{"compound": "Ta2C", "space_group": "P-3m1", "system": "Ni on Ta's site", "method": "PBEsol on r2SCAN geometries", "remark": "not checked against measurements", "E_sol(Ni), μ_Ni = E_bulk(Ni), μ_Ta = E_bulk(Ta) [eV]": 2.77}
{"compound": "Ta2N", "space_group": "P-31m", "system": "interstitial W", "method": "RPBE on r2SCAN geometries", "remark": "not checked against measurements; a lower, disordered structure isn't counted; it pushes an atom of N off its site", "solution energy of W relative to bulk W [eV]": 8.75}
{"compound": "interstitial Mo in organosilicate glass (SiCOH) where methyl groups number one-third of the Si atoms", "system": "charge state q = +2, electron chemical potential at midgap, average over the cells' most stable sites", "method": "r2SCAN+rVV10 on r2SCAN geometries", "remark": "not checked against measurements; the glass is a bond-switching model", "solution energy relative to bulk Mo [eV]": 5.54, "incorporation energy relative to an isolated Mo atom [eV]": -0.45}
{"compound": "W", "space_group": "Im-3m", "system": "P trapped at a vacancy, P next to 14 W, including the vacancy's formation, P taken from P2 gas", "method": "RPBE on rescaled r2SCAN geometries", "remark": "not checked against measurements", "dissolution energy neglecting zero-point vibrations [eV]": 0.66, "heat of solution with the ZPE correction calculated in r2SCAN [eV]": 0.66}
{"compound": "single added Li atom in borophosphosilicate glass of composition B:P:Si = 3:2:14", "system": "charge state q = +1, electron chemical potential at midgap, average over the cells' most stable sites", "method": "DD-PBE0 on r2SCAN geometries", "remark": "not checked against measurements; the glass is a bond-switching model", "incorporation energy relative to an isolated Li atom [eV]": -4.71}
{"compound": "SiO2 with an amorphous structure", "system": "one Ar atom, most stable location in one simulation box, center-to-nearest-atom distance in undisturbed glass: 3.38 Å, shortest contact: Ar···O 3.40 Å", "method": "r2SCAN on r2SCAN+rVV10 geometries", "remark": "not checked against measurements; a learned potential made the glass", "solution energy E_sol (gas-phase reference, negative = bound) [eV]": -0.08}
{"compound": "a-SiOₓ with x = 1.5 and one extra Mo atom", "system": "charge state q = +2, electron chemical potential at midgap, average over the cells' most stable sites", "method": "HSE06 on r2SCAN geometries", "remark": "not checked against measurements; the glass is a bond-switching model; the glass settled further in some cells", "incorporation energy relative to an isolated Mo atom [eV]": 0.73}
{"compound": "HfSiO4 with an amorphous structure", "system": "one Ne atom, most stable location in one simulation box, center-to-nearest-atom distance in undisturbed glass: 2.74 Å, shortest contact: Ne···O 2.75 Å", "method": "PBE0-D3(BJ) on r2SCAN+rVV10 geometries", "remark": "not checked against measurements; a learned potential made the glass", "solution energy E_sol (gas-phase reference, negative = bound) [eV]": -0.04}
{"compound": "NZr", "space_group": "#225", "system": "Ag substituting for N, rich limits from the elemental reference phases or the onset of spontaneous vacancy formation, neglecting secondary compound phases", "method": "r2SCAN", "remark": "not checked against measurements", "defect formation energy of dissolved Ag, Zr-rich chemical potentials, bulk Ag reference [eV]": 4.89, "defect formation energy of dissolved Ag, N-rich chemical potentials, bulk Ag reference [eV]": 7.10}
{"compound": "NTa", "space_group": "#187", "system": "Cu substituting for Ta, rich limits from the elemental reference phases or the onset of spontaneous vacancy formation, neglecting secondary compound phases", "method": "PBEsol on r2SCAN geometries", "remark": "not checked against measurements", "defect formation energy of dissolved Cu, Ta-rich chemical potentials, bulk Cu reference [eV]": 4.01, "defect formation energy of dissolved Cu, N-rich chemical potentials, bulk Cu reference [eV]": 1.35}
{"compound": "Al2Au", "space_group": "#225", "system": "F in an interstitial position, preferred site, F chemical potential from F2(g)", "method": "r2SCAN+rVV10 on rescaled r2SCAN geometries", "remark": "not checked against measurements", "dissolution energy neglecting zero-point vibrations [eV]": -2.02, "heat of solution with the ZPE correction calculated in r2SCAN [eV]": -2.00}
{"compound": "Si44O66 model of amorphous SiOₓ with x = 1.5", "system": "one H2O molecule, most stable location in one simulation box, center-to-nearest-atom distance in undisturbed glass: 2.78 Å, shortest contact: H···O 2.02 Å", "method": "PBE0-D3(BJ) on r2SCAN+rVV10 geometries", "remark": "not checked against measurements; the glass is a bond-switching model", "solution energy E_sol (gas-phase reference, negative = bound) [eV]": -0.54}
{"compound": "TiO2 with an amorphous structure", "system": "one H2O molecule, most stable location in one simulation box, center-to-nearest-atom distance in undisturbed glass: 1.9 Å, shortest contact: H···O 1.45 Å", "method": "r2SCAN+rVV10", "remark": "not checked against measurements; a learned potential made the glass; for the intact gas, which may also react with the glass", "solution energy E_sol (gas-phase reference, negative = bound) [eV]": -0.72, "zero-point correction to the dissolution energy [eV]": 0.12}
{"compound": "additional copper atom in the amorphous Zr2Al2O7 matrix", "system": "charge state q = +2, electron chemical potential at midgap, average over the cells' most stable sites", "method": "r2SCAN+rVV10 on r2SCAN geometries", "remark": "not checked against measurements; a learned potential made the glass; the glass settled further in some cells", "solution energy relative to bulk Cu [eV]": 1.42, "incorporation energy relative to an isolated Cu atom [eV]": -2.72}
{"compound": "excess Ba atom dissolved in methylated organosilicate (SiCOH), one –CH3 per Si", "system": "charge state q = +2, electron chemical potential at midgap, average over the cells' most stable sites", "method": "r2SCAN", "remark": "not checked against measurements; the glass is a bond-switching model", "solution energy relative to bulk Ba [eV]": -1.03, "incorporation energy relative to an isolated Ba atom [eV]": -3.04}
{"compound": "single Ni atom inserted into an amorphous SiN:H network with 20 at.% H", "system": "charge state q = +2, electron chemical potential at midgap, average over the cells' most stable sites", "method": "HSE06 on r2SCAN geometries", "remark": "not checked against measurements; the glass is a bond-switching model; the guest binds to a flaw of the glass in some cells", "incorporation energy relative to an isolated Ni atom [eV]": -1.32}
{"compound": "Al3Sc", "space_group": "#221", "system": "Ru substituting for Al, rich limits from the elemental reference phases or the onset of spontaneous vacancy formation, neglecting secondary compound phases", "method": "RPBE on r2SCAN geometries", "remark": "not checked against measurements", "defect formation energy of dissolved Ru, Al-rich chemical potentials, bulk Ru reference [eV]": -0.51, "defect formation energy of dissolved Ru, Sc-rich chemical potentials, bulk Ru reference [eV]": -1.09}
{"compound": "NTi", "space_group": "#225", "system": "V_N–Cl complex, Cl neighbouring 6 Ti and 12 N, vacancy creation included, Cl from HCl precursor giving off H2, N removed to its elemental phase", "method": "r2SCAN+rVV10 on rescaled r2SCAN geometries", "remark": "not checked against measurements", "dissolution energy neglecting zero-point vibrations [eV]": 5.46, "heat of solution with the ZPE correction calculated in r2SCAN [eV]": 5.48}
{"compound": "an extra In atom in fluorosilicate glass (SiOF) with 7% F", "system": "charge 0, mean over cells' lowest sites", "method": "DD-PBE0 on r2SCAN geometries", "remark": "not checked against measurements; the glass is a bond-switching model", "incorporation energy relative to an isolated In atom [eV]": 0.13}
{"compound": "hydrogenated amorphous silicon carbon nitride (SiCN:H) with 21 at.% H (model composition Si46N32C26H28)", "system": "one CH4 molecule, lowest-energy solute site in one amorphous cell, centred 1.74 Å from the nearest atom of the solute-free host, minimum solute–host separation r(H–H) = 2.13 Å", "method": "PBE0-D3(BJ) on r2SCAN+rVV10 geometries", "remark": "not checked against measurements; the glass is a bond-switching model; bonds of the glass change; for the intact gas, which may also react with the glass; counted from a lower form of the glass", "solution energy E_sol (gas-phase reference, negative = bound) [eV]": -0.38}
{"compound": "AlCTa2", "space_group": "#194", "system": "W in an interstitial position", "method": "r2SCAN", "remark": "not checked against measurements", "solution energy of W relative to bulk W [eV]": 3.18}
{"compound": "NV", "space_group": "#187", "system": "Co substituting for vanadium", "method": "optB86b-vdW on r2SCAN geometries", "remark": "not checked against measurements", "E_sol(Co), μ_Co = E_bulk(Co), μ_V = E_bulk(V) [eV]": 3.48}
{"compound": "Si2Ti", "space_group": "#70", "system": "V_Ti–Br complex, Br coordinated by 4 Ti and 10 Si, one Si displaced from its site onto the Ti sublattice, vacancy formation energy included, Br from HBr with H2 as by-product, removed Ti referenced to elemental Ti", "method": "r2SCAN", "remark": "not checked against measurements", "dissolution energy neglecting zero-point vibrations [eV]": 6.14, "dissolution energy including zero-point vibrational energy [eV]": 6.14}
{"compound": "CNTi2", "space_group": "#141", "system": "Ag substituting for C, chemically ordered alloy", "method": "optB86b-vdW on r2SCAN geometries", "remark": "not checked against measurements", "heat of solution of silver (references: bulk Ag, diamond-phase carbon) [eV]": 6.14}
{"compound": "Si22C22O33H66 supercell representing low-k OSG (SiCOH) with one terminal methyl per Si", "system": "one triplet O2 molecule, most stable location in one simulation box, center-to-nearest-atom distance in undisturbed glass: 2.17 Å, shortest contact: O···H 2.57 Å", "method": "r2SCAN on r2SCAN+rVV10 geometries", "remark": "not checked against measurements; the glass is a bond-switching model; the search can miss sites where the gas takes an electron or reacts", "solution energy E_sol (gas-phase reference, negative = bound) [eV]": -0.02}
{"compound": "interstitial Ir in fluorinated silica glass (SiOF) containing 7% F", "system": "charge state q = +1, electron chemical potential at midgap, average over the cells' most stable sites", "method": "r2SCAN+rVV10 on r2SCAN geometries", "remark": "not checked against measurements; the glass is a bond-switching model", "solution energy relative to bulk Ir [eV]": 6.00, "incorporation energy relative to an isolated Ir atom [eV]": -1.58}
{"compound": "additional yttrium atom in the amorphous SiO2 matrix", "system": "defect charge 0, energetically preferred site of each cell, arithmetic mean over cells", "method": "r2SCAN", "remark": "not checked against measurements; a learned potential made the glass", "solution energy relative to bulk Y [eV]": 0.22, "incorporation energy relative to an isolated Y atom [eV]": -3.89}
{"compound": "molybdenum interstitial in amorphous SiBCN with 8% hydrogen", "system": "charge state q = +2, electron chemical potential at midgap, average over the cells' most stable sites", "method": "HSE06 on r2SCAN geometries", "remark": "not checked against measurements; the glass is a bond-switching model; charge or spin leaves the guest in some cells; the guest binds to a flaw of the glass in some cells; the glass settled further in some cells", "incorporation energy relative to an isolated Mo atom [eV]": -3.36}
{"compound": "Ta", "space_group": "#229", "system": "Mn at a substitutional site", "method": "r2SCAN", "remark": "not checked against measurements", "solution energy of Mn relative to bulk Mn [eV]": 0.38}
{"compound": "Si4O5N2 with an amorphous structure", "system": "one Ar atom, most stable location in one simulation box, center-to-nearest-atom distance in undisturbed glass: 2.66 Å, shortest contact: Ar···O 2.81 Å", "method": "r2SCAN on r2SCAN+rVV10 geometries", "remark": "not checked against measurements; a learned potential made the glass", "solution energy E_sol (gas-phase reference, negative = bound) [eV]": 0.23}
{"compound": "excess Bi atom dissolved in methylated organosilicate (SiCOH), one –CH3 per Si", "system": "charge state q = -1, electron chemical potential at midgap, average over the cells' most stable sites", "method": "HSE06 on r2SCAN geometries", "remark": "not checked against measurements; the glass is a bond-switching model", "incorporation energy relative to an isolated Bi atom [eV]": 2.04}
{"compound": "an extra Ru atom in amorphous LaAlO3", "system": "charge +4, Fermi level at mid-gap, mean over cells' lowest sites", "method": "DD-PBE0 on r2SCAN geometries", "remark": "not checked against measurements; a learned potential made the glass", "incorporation energy relative to an isolated Ru atom [eV]": -1.83}